DFT results

## WMoRh4 [C2/m]
DFT-r2SCAN results
unscreened free-carrier plasma energy ħω_p: 6.26 eV
minimum unscreened plasma energy over polarizations: 4.62 eV
energy of the lowest-lying plasmon: 9.86 eV
−ε1/ε2 at 633 nm: 0.07
solar absorptance αs (opaque): 31 %
T_lum (film thickness 10 nm): 9 %

## Sr3Ge2Si2 [C2/m, No. 12]
DFT-r2SCAN results
unscreened free-carrier plasma energy ħω_p: 2.52 eV
minimum unscreened plasma energy over polarizations: 1.58 eV
energy of the lowest-lying plasmon: 12.53 eV
solar absorptance αs (opaque): 56 %
T_lum (film thickness 10 nm): 35 %
hyperbolic window width: 0.00 eV

## Sr2IrSnN [P4/mmm, No. 123]
DFT-r2SCAN results
unscreened free-carrier plasma energy ħω_p: 4.46 eV
minimum unscreened plasma energy over polarizations: 4.07 eV
energy of the lowest-lying plasmon: 7.10 eV
−ε1/ε2 at 633 nm: 2.0
solar absorptance αs (opaque): 36 %
T_lum (film thickness 10 nm): 62 %

## Ca2Au3Al2 [Cmcm, No. 63]
DFT-r2SCAN results
unscreened free-carrier plasma energy ħω_p: 3.74 eV
minimum unscreened plasma energy over polarizations: 2.96 eV
energy of the lowest-lying plasmon: 12.10 eV
−ε1/ε2 at 633 nm: 0.77
solar absorptance αs (opaque): 36 %
T_lum (film thickness 10 nm): 40 %

## MgIrSn [P4/nmm, No. 129]
DFT-r2SCAN results
unscreened free-carrier plasma energy ħω_p: 4.58 eV
minimum unscreened plasma energy over polarizations: 4.07 eV
energy of the lowest-lying plasmon: 17.61 eV
solar absorptance αs (opaque): 51 %
T_lum (film thickness 10 nm): 29 %
hyperbolic window width: 0.00 eV

## La2MgAg3In4 [P-4m2, No. 115]
DFT-r2SCAN results
unscreened free-carrier plasma energy ħω_p: 4.42 eV
minimum unscreened plasma energy over polarizations: 3.69 eV
energy of the lowest-lying plasmon: 11.08 eV
−ε1/ε2 at 633 nm: 0.32
solar absorptance αs (opaque): 41 %
T_lum (film thickness 10 nm): 34 %

## ScZrRu2 [Fm-3m, No. 225]
DFT-r2SCAN results
unscreened free-carrier plasma energy ħω_p: 5.91 eV
energy of the lowest-lying plasmon: 11.71 eV
solar absorptance αs (opaque): 45 %
T_lum (film thickness 10 nm): 25 %
mean interband ε″ (800–2500 nm): 18

## YPd9Ag2 [P4/mmm, No. 123]
DFT-r2SCAN results
unscreened free-carrier plasma energy ħω_p: 4.29 eV
minimum unscreened plasma energy over polarizations: 3.98 eV
energy of the lowest-lying plasmon: 8.07 eV
−ε1/ε2 at 633 nm: 0.47
solar absorptance αs (opaque): 35 %
T_lum (film thickness 10 nm): 28 %

## Ti3Zn4Al2 [C2/m, No. 12]
DFT-r2SCAN results
unscreened free-carrier plasma energy ħω_p: 3.32 eV
minimum unscreened plasma energy over polarizations: 2.39 eV
energy of the lowest-lying plasmon: 15.87 eV
solar absorptance αs (opaque): 48 %
T_lum (film thickness 10 nm): 33 %
hyperbolic window width: 0.00 eV

## Mg2GaSi [P2_1/m, No. 11]
DFT-r2SCAN results
unscreened free-carrier plasma energy ħω_p: 4.99 eV
minimum unscreened plasma energy over polarizations: 3.98 eV
energy of the lowest-lying plasmon: 14.12 eV
solar absorptance αs (opaque): 47 %
T_lum (film thickness 10 nm): 15 %
hyperbolic window width: 0.07 eV

## Rh5Ir2Pt [I4/mmm]
DFT-r2SCAN results
unscreened free-carrier plasma energy ħω_p: 7.91 eV
minimum unscreened plasma energy over polarizations: 7.28 eV
energy of the lowest-lying plasmon: 22.51 eV
−ε1/ε2 at 633 nm: 1.0
solar absorptance αs (opaque): 17 %
T_lum (film thickness 10 nm): 10 %

## Y3InB [Pm-3m]
DFT-r2SCAN results
unscreened free-carrier plasma energy ħω_p: 2.90 eV
energy of the lowest-lying plasmon: 12.99 eV
solar absorptance αs (opaque): 53 %
T_lum (film thickness 10 nm): 40 %
mean interband ε″ (800–2500 nm): 19

## Y2Cu4P5 [I4/mmm]
DFT-r2SCAN results
unscreened free-carrier plasma energy ħω_p: 4.01 eV
minimum unscreened plasma energy over polarizations: 1.25 eV
energy of the lowest-lying plasmon: 17.84 eV
solar absorptance αs (opaque): 45 %
T_lum (film thickness 10 nm): 38 %
hyperbolic window width: 0.00 eV

## MgHfCoIr [F-43m]
DFT-r2SCAN results
unscreened free-carrier plasma energy ħω_p: 3.75 eV
energy of the lowest-lying plasmon: 14.92 eV
solar absorptance αs (opaque): 48 %
T_lum (film thickness 10 nm): 24 %
mean interband ε″ (800–2500 nm): 27

## Tb4SiBr6 [Pbam]
r2SCAN+rVV10 results
unscreened free-carrier plasma energy ħω_p: 1.89 eV
minimum unscreened plasma energy over polarizations: 0.40 eV
energy of the lowest-lying plasmon: 1.43 eV
threshold photon energy ħω_ib for interband absorption: 2.07 eV
optical transparency window width ΔE above the plasmon: 0.64 eV
solar absorptance αs (opaque): 72 %

## K2Pd3As [R-3m]
DFT-r2SCAN results
unscreened free-carrier plasma energy ħω_p: 3.53 eV
−ε1/ε2 at 633 nm: 0.06
solar absorptance αs (opaque): 54 %
T_lum (film thickness 10 nm): 42 %
hyperbolic window width: 0.00 eV
mean interband ε″ (800–2500 nm): 16

## Ca2Ag6P5 [I4/mmm, No. 139]
DFT-r2SCAN results
unscreened free-carrier plasma energy ħω_p: 3.10 eV
minimum unscreened plasma energy over polarizations: 2.67 eV
energy of the lowest-lying plasmon: 13.68 eV
solar absorptance αs (opaque): 60 %
T_lum (film thickness 10 nm): 43 %
hyperbolic window width: 0.00 eV

## Nb4W3Mo4 [C2/m, No. 12]
DFT-r2SCAN results
unscreened free-carrier plasma energy ħω_p: 7.01 eV
minimum unscreened plasma energy over polarizations: 6.74 eV
energy of the lowest-lying plasmon: 10.86 eV
−ε1/ε2 at 633 nm: 0.14
solar absorptance αs (opaque): 33 %
T_lum (film thickness 10 nm): 17 %

## BaCu5In [I-4m2]
DFT-r2SCAN results
unscreened free-carrier plasma energy ħω_p: 4.32 eV
minimum unscreened plasma energy over polarizations: 4.23 eV
energy of the lowest-lying plasmon: 11.40 eV
−ε1/ε2 at 633 nm: 0.89
solar absorptance αs (opaque): 35 %
T_lum (film thickness 10 nm): 36 %

## ordered Hf0.5Zr0.5Zn3 [P-6m2, No. 187]
DFT-r2SCAN results
unscreened free-carrier plasma energy ħω_p: 4.37 eV
minimum unscreened plasma energy over polarizations: 4.17 eV
energy of the lowest-lying plasmon: 15.20 eV
−ε1/ε2 at 633 nm: 0.04
solar absorptance αs (opaque): 43 %
T_lum (film thickness 10 nm): 26 %

## Ca2Cu3AuSn4 [P-4m2, No. 115]
DFT-r2SCAN results
unscreened free-carrier plasma energy ħω_p: 5.78 eV
minimum unscreened plasma energy over polarizations: 5.30 eV
energy of the lowest-lying plasmon: 12.19 eV
−ε1/ε2 at 633 nm: 0.70
solar absorptance αs (opaque): 36 %
T_lum (film thickness 10 nm): 42 %

## Zr3Pd2ZnAl3 [P-62m, No. 189]
DFT-r2SCAN results
unscreened free-carrier plasma energy ħω_p: 3.12 eV
minimum unscreened plasma energy over polarizations: 2.76 eV
energy of the lowest-lying plasmon: 14.72 eV
−ε1/ε2 at 633 nm: 0.11
solar absorptance αs (opaque): 41 %
T_lum (film thickness 10 nm): 22 %

## Mg3Ir3CuGa2 [P-62m, No. 189]
DFT-r2SCAN results
unscreened free-carrier plasma energy ħω_p: 5.08 eV
minimum unscreened plasma energy over polarizations: 4.73 eV
energy of the lowest-lying plasmon: 14.71 eV
−ε1/ε2 at 633 nm: 0.30
solar absorptance αs (opaque): 42 %
T_lum (film thickness 10 nm): 36 %

## V2Ni6Pt [C2/m, No. 12]
DFT-r2SCAN results
unscreened free-carrier plasma energy ħω_p: 2.95 eV
minimum unscreened plasma energy over polarizations: 2.46 eV
energy of the lowest-lying plasmon: 11.61 eV
−ε1/ε2 at 633 nm: 0.16
solar absorptance αs (opaque): 32 %
T_lum (film thickness 10 nm): 9 %